Formula	Symmetry	Method	Result
monoclinic In4SnTe7	#7	HSE06	calculated band gap 1.8 eV
tetragonal Na2HgSnSe4	#82	r2SCAN	density 4.58 g/cm³; energy above competing phases 16 meV/atom; cohesive energy 2.75 eV/atom
orthorhombic Th4BS3	#65	Meep, on r²SCAN	wire-grid extinction ratio at 365 nm 14.0 dB; wire-grid transmittance at 365 nm 65 %
tetragonal Mg5SeS4	#139	HSE06	volume 18 Å³/atom